compound; space group; system; theory; result
Tl2HSeBr; P2_1/m, No. 11; (001) biaxial strain, ε∥ = +2.4%, ε⊥ = 0; r2SCAN; "average nearest-neighbor distance 2.477 Å; minimum distance from Br to its nearest neighbors 3.142 Å; longest Br bond length in the first coordination shell 3.191 Å"
Ga2YGe2; P-3m1, No. 164; with the lattice vectors of YAl2Ge2; r2SCAN; "average nearest-neighbor distance 2.614 Å; average nearest-neighbor distance at the 4-coordinate Ga site 2.531 Å"
BiSbSTeSe; Cm, No. 8; (100) biaxial strain, ε∥ = +2%, ε⊥ = 0; r2SCAN+D3(BJ); "average nearest-neighbor distance 2.792 Å; minimum distance from Se to its nearest neighbors 2.666 Å; longest Se bond length in the first coordination shell 3.240 Å"
LaTaNbCu2; I-4m2; on the lattice of LaTaNbIr2; r2SCAN; "average nearest-neighbor distance 2.717 Å; average nearest-neighbor distance at the 5-coordinate Cu site 2.615 Å"
Hg6SeTe5; P3m1; on the lattice of Cd6SeTe5; r2SCAN; "average nearest-neighbor distance 2.794 Å; average nearest-neighbor distance at the 4-coordinate Hg site 2.811 Å"
Sc2Te2Se; Cc, No. 9; +1.5% [010]/[001] shear strain; HSE06; "average nearest-neighbor distance 2.774 Å; minimum distance from Sc to its nearest neighbors 2.700 Å; longest Sc bond length in the first coordination shell 3.064 Å"
Ti2Pt2Au2InAl; P-4m2; on the lattice of Ti2Pt2Cu2InAl; r2SCAN; "average nearest-neighbor distance 2.648 Å; average nearest-neighbor distance at the 13-coordinate Au site 2.831 Å"
Al3Co; P4/mmm, No. 123; with the lattice vectors of TiAl3; r2SCAN; "average nearest-neighbor distance 2.573 Å; average nearest-neighbor distance at the 12-coordinate Co site 2.596 Å"